With LDA on r2SCAN+rVV10 geometries, we obtain for a free-standing (010) slab of polar orthorhombic (Pca21) HfO₂ with 2 cation layers (polar axis c, in-plane lattice relaxed, with areas as cut, bare) (remark: not checked against measurements) a total energy of the corresponding bulk phase relative to the bulk m-phase (P21/c) of 48.6 meV per cation. Calculations on a free-standing (101) slab of polar orthorhombic (Pca21) ZrO₂ with 8 cation layers (polar axis c, with 1 × (O replaced by NH) on each face per 37 Å² cell) with one-shot HSE06 on r2SCAN+rVV10 orbitals and geometries (remark: not checked against measurements) yield a total energy of the corresponding bulk phase relative to the bulk m-phase (P21/c) of 62.4 meV per cation. With PBEsol on r2SCAN+rVV10 geometries, we obtain for a free-standing (001) slab of polar orthorhombic (Pca21) Hf₀.₅Zr₀.₅O₂ with 2 cation layers (polar axis c, Hf and Zr in alternate planes, with 2 × (O replaced by 2 F) on each face per 26 Å² cell, faces named by its polarization as cut) (remark: not checked against measurements) a total energy of the corresponding bulk phase relative to the bulk m-phase (P21/c) of 55.8 meV per cation.